Calculated properties

We ran HSE06 hybrid DFT on the Mn4GaAl (100) surface (space group Cmmm) (5.8 Å film) (remark: doubtful) and found that its spin polarisation in the vicinity of the Fermi level is 13.64 %.